Calculated properties

## rhombohedral AgPt2Sn4 in R-3m, Sb on the Sn site (4-fold site), 1/16 substitution
r2SCAN+SOC results
electronic density of states near the Fermi level (within about 0.4 eV): 0.344 states/eV per atom

## tetragonal FeMoV2 in P4/mmm, neutral C interstitial, 32-atom host supercell
hybrid DFT (HSE06) results
remark: doubtful: the average over energy may be far from the value at the Fermi level itself, and can even change the other way
electronic density of states near the Fermi level (within about 0.4 eV): 0.335 states/eV per atom